According to PET-MAD-S 1.6 (machine-learned potential), BaPb3 (R-3m, #166) (uniaxially strained by +1.5% along [0001]) has an energy relative to the unstrained cell of 1.063 meV/atom and a uniaxial stress, positive in tension of 0.668 GPa.
At the HSE06 level, La2TiN2Se2 (I4/mmm, #139) shows a calculated band gap of 1.01 eV.
At the LDA level, PdAg2Cu3Sn6 (P3m1, #156) shows a calculated band gap of 0.00 eV.
At the mTASK level, Sc4RuCo (P4/mmm) (+1.5% biaxial strain in the (001) plane) shows a net moment of 0.17 μB/atom.
According to r2SCAN, Mo3Si4C7 (R3m, #160) (external pressure of 2.5 GPa) has a calculated band gap of 0.00 eV.
At the HSE06 level, Cd4Mg3S2Se5 (R3m, #160) (biaxial ε∥ = +2.4%, (11-20) plane) shows a lattice constant c of 68.76 Å, a density of 5.358 g/cm³, a shortest distance from S to its first shell of neighbours of 2.664 Å, a longest distance from S to its first shell of neighbours of 2.850 Å and a strain normal to the (11-20) plane of -1.669 %.
At the LDA level, PdGaSn (R3m, #160) shows a density of states within about 0.2 eV of the Fermi level of 0.406 states/eV per atom and a mean Fermi velocity of 7.475 10⁵ m/s.
According to r2SCAN, ordered Zn0.25Hg0.75Te0.25Se0.75 (Cm, #8) (remark: doubtful: it includes the strain energy of another functional's geometry) has an energy of formation of -0.33 eV/atom.
At the HSE06 level, Bi3AsTe6 (R3m) shows a calculated smallest direct gap of 0.597 eV.
At the DD-PBE0 level, CaBiSe2Br (C2/m, #12) shows a calculated band gap of 2.32 eV.
According to HSE06, Cu2CdGeTe4 (I-4, #82) (biaxial ε∥ = -1.5%, (001) plane) has a calculated band gap of 0.44 eV.
At the LDA level, a nanosheet of HfSn2S6 shows an electron affinity of 5.92 eV.
According to SevenNet-0 (machine-learned potential), Zr2ScN (P63/mmc, #194) has an energy of formation of -0.94 eV/atom.
At the PBEsol level, TiVMo2O6 (R3, #146) (uniaxially strained by -2% along [0001]) (remark: doubtful) shows a density of states within about 0.2 eV of the Fermi level of 0.493 states/eV per atom, a spin polarisation near the Fermi level of -42.16 %, a largest spin moment on one atom of 1.135 μB, an energy relative to the unstrained cell of 2.558 meV/atom and a uniaxial stress, positive in tension of -4.038 GPa.
According to LDA, C10H6S2 (P-1, #2) has a mean electron mass of 1.64 m_e.
According to HSE06, Hf2O (P42/mnm) has a volume of 15.5 Å³/atom.
According to HSE06, orthorhombic molybdenum digermanide has a density of states within about 0.4 eV of the Fermi level of 0.087 states/eV per atom.
According to PBEsol, NbPt6Sn (P4/mmm, #123) has a volume of 15.8 Å³/atom.
According to optB88-vdW, ordered Pb2SnS0.5Te2.5 (P3m1, #156) (remark: doubtful) has a mean electron mass of 0.12 m_e.
At the PET-OMAD-S (machine-learned potential) level, La2Sn2O7 (lanthanum stannate) (Fd-3m, #227) shows a volume of 14.0 Å³/atom.
At the r2SCAN level, TiScBr6 (R-3, #148) shows a volume of 28.0 Å³/atom.
According to LAK, Co2In (P63/mmc, #194) (remark: doubtful: it includes the strain energy of another functional's geometry) has an energy of formation of 0.36 eV/atom.
At the PBEsol level, hcp Rh (P63/mmc) shows a lowest optical phonon at the zone centre (negative if imaginary) of 156.9 cm⁻¹.
At the PBEsol level, C9H8BrNO2 (P-1, #2) (external pressure of 6 GPa) shows a calculated smallest direct gap of 1.486 eV.
At the DD-r2SCANH level, Mg2LaTaO6 (R-3, #148) shows a calculated smallest direct gap of 6.842 eV.
According to r2SCAN, Mg2Cd5S7 (R3m, #160) has a hole mass (harmonic mean over directions) of 0.537 m_e.
At the MN15-L level, AgAuSn (F-43m, #216) shows a density of states within about 0.2 eV of the Fermi level of 0.356 states/eV per atom and a mean Fermi velocity of 11.77 10⁵ m/s.
According to r2SCAN, CoNiPt2 (P-6m2, #187) has an elastic Debye temperature of 324.4 K.
At the mBEEF level, Pd9InPb2 (P-3m1, #164) shows a calculated band gap of 0.00 eV.
According to PBEsol, Ge2CdBi2 (I4/mmm) has a calculated band gap of 0.00 eV.
According to vdW-DF-cx, SnTeS4 (P-1, #2) (biaxial ε∥ = +1%, (100) plane) has a calculated band gap of 0.90 eV.
At the rev-vdW-DF2 level, Cd2Al2Se3Te2 (P-3m1, #164) (under biaxial strain of +3% in the (0001) plane, other dimensions fixed) shows an energy relative to the unstrained cell of 14.10 meV/atom and a mean in-plane stress, positive in tension of 2.676 GPa.